According to WC, Sc<sub>Bi</sub><sup>0</sup> in a sheet of ScBiTe<sub>3</sub> (35-atom cell) (remark: doubtful) has an IP of 5.96 eV.
At the r²SCAN+rVV10 level, a (110)-oriented surface of cubic barium fluoride [Fm-3m] (10.9 Å film) shows an IP of 6.69 eV.
According to WC, a (101)-oriented surface of Lu<sub>2</sub>MoO<sub>6</sub> [I-42m] (3.9 Å film) has an IP of 6.50 eV.
According to DFT-LDA, a (100)-oriented surface of HgZn<sub>4</sub>Te<sub>5</sub> [Imm2] (4.3 Å film) has an IP of 5.53 eV.
At the rMS-RPBEl level, the (100) surface of Hg5S2Te3 [I-4m2] (4.4 Å film) (remark: doubtful: the cells may differ in a second way, such as a distortion that only some of them made, so their differences needn't come from the stated change) shows an IP of 4.93 eV.
According to HSE12s, Zr<sub>Te</sub><sup>0</sup> in a sheet of zirconium monotelluride (36-atom cell) (remark: doubtful) has an IP of 3.78 eV.
According to r2SCAN meta-GGA, the (010) surface of LuH2O2Cl [P21/m] (6.9 Å film) has an IP of 7.48 eV.
At the r2SCAN meta-GGA level, a (010)-oriented surface of nickel metavanadate [Amm2] (8.0 Å film) shows an IP of 7.13 eV.
At the GGA-PBEsol level, a (001)-oriented surface of perovskite BiRhO<sub>3</sub> (10.6 Å film) (remark: doubtful: the cells may differ in a second way, such as a distortion that only some of them made, so their differences needn't come from the stated change) shows an IP of 4.66 eV.
At the BEEF-vdW level, a (110)-oriented surface of beta-barium hexafluorozirconate (15.8 Å film) shows an IP of 8.62 eV.
According to DFT-LDA, a 2D sheet of Mo<sub>2</sub>SeTe<sub>3</sub> [Cm] (2 layers) (remark: doubtful) has an IP of 5.38 eV.
At the PBEsol+D3(BJ) level, a (11-20)-oriented surface of MgHg<sub>3</sub>Te<sub>4</sub> [R3m] (11.5 Å film) shows an IP of 5.04 eV.
According to HSEsol, a (11-20)-oriented surface of LiNbO3-type magnesium metastannate (7.9 Å film) has an IP of 7.86 eV.
At the HSE12s level, a (11-20)-oriented surface of InAl<sub>3</sub>N<sub>2</sub>As<sub>2</sub> [P3m1] (9.1 Å film) (remark: doubtful: this k-mesh is coarse for a metal) shows an IP of 5.13 eV.
At the LAK level, a 2D sheet of LaOAt [P4/nmm] (1 layer) shows an IP of 6.10 eV.
At the SOGGA level, a (010)-oriented surface of MnZnF<sub>4</sub> [P2<sub>1</sub>/c] (7.2 Å film) (remark: not the ground state) shows an IP of 5.80 eV.
According to SCAN+rVV10, a (001)-oriented surface of Sc<sub>2</sub>MoO<sub>6</sub> [P4<sub>2</sub>/mnm] (9.3 Å film) has an IP of 4.85 eV.
According to HSE06 hybrid DFT, a (010)-oriented surface of Cd<sub>4</sub>HgS<sub>5</sub> [Imm2] (10.3 Å film) has an IP of 6.38 eV.
At the DFT-LDA level, a 2D sheet of Al<sub>2</sub>S<sub>2</sub>Se [C2/m] (1 layer) (remark: doubtful) shows an IP of 6.01 eV.
According to HSE06 hybrid DFT, the (101) surface of alpha-cristobalite GeO2 [P41212] (12.3 Å film) has an IP of 9.65 eV.
At the HSE06 hybrid DFT level, a (110)-oriented surface of Cu2ZnGeS2Se2 [Pmn2_1, No. 31] (10.0 Å film) shows an IP of 5.62 eV.
At the HSE06 hybrid DFT level, a (100)-oriented surface of Cd<sub>2</sub>SnSiP<sub>4</sub> [I-4] (8.6 Å film) shows an IP of 5.36 eV.
According to PBEsol+D3, a (010)-oriented surface of In<sub>5</sub>P<sub>2</sub>As<sub>2</sub>Sb [Cm] (4.3 Å film) has an IP of 5.10 eV.
According to GGA-PBEsol, a (0001)-oriented surface of tin ditelluride [P-3m1] (5.7 Å film) has an IP of 5.41 eV.